SrSiO3 in Pm-3m
functional: r²SCAN
remark: without LO-TO splitting
ω<sub>max</sub>(Γ): 635 cm-1

CaAu intermetallic in Cmcm, No. 63
functional: HSE06
remark: without LO-TO splitting
ω<sub>max</sub>(Γ): 182 cm-1

Hf<sub>2</sub>NbSe<sub>6</sub> (hafnium niobium selenide) in R-3, No. 148
functional: HSE06+D3(BJ)
remark: without LO-TO splitting
ω<sub>max</sub>(Γ): 265 cm-1

SbFeO<sub>3</sub> in Pm, No. 6
functional: CHGNet 0.3.0 (machine-learned potential)
remark: not the ground state; without LO-TO splitting
ω<sub>max</sub>(Γ): 496 cm-1

WAlSe<sub>4</sub> (tungsten aluminum selenide) in Cmmm, No. 65
functional: PBEsol
remark: without LO-TO splitting
ω<sub>max</sub>(Γ): 352 cm-1

Zr<sub>2</sub>AgAuZn<sub>2</sub> intermetallic in P-6m2, No. 187, at 5 gigapascals
functional: PBEsol
remark: without LO-TO splitting
ω<sub>max</sub>(Γ): 245 cm-1

Pb<sub>4</sub>GeSn<sub>3</sub> in Amm2, No. 38, -2.4% isotropic strain within the (010) plane
functional: LDA
remark: without LO-TO splitting
ω<sub>max</sub>(Γ): 201 cm-1

Mg<sub>4</sub>IrCu intermetallic in I422, No. 97, at 7.5 gigapascals
functional: r²SCAN
remark: without LO-TO splitting
ω<sub>max</sub>(Γ): 341 cm-1

HfPtS2Se2 in P-3m1
functional: r²SCAN+D3(BJ)
remark: without LO-TO splitting
ω<sub>max</sub>(Γ): 324 cm-1

TaPt<sub>6</sub>Si<sub>4</sub> (tantalum platinum silicide) in P-6m2, No. 187
functional: HSE06
remark: without LO-TO splitting
ω<sub>max</sub>(Γ): 474 cm-1

CuSn2Sb in R3m
functional: PET-OMAD-S (machine-learned potential)
remark: without LO-TO splitting
ω<sub>max</sub>(Γ): 168 cm-1

Zr<sub>4</sub>TiZn intermetallic in P4/mmm, No. 123
functional: PBEsol
remark: without LO-TO splitting
ω<sub>max</sub>(Γ): 226 cm-1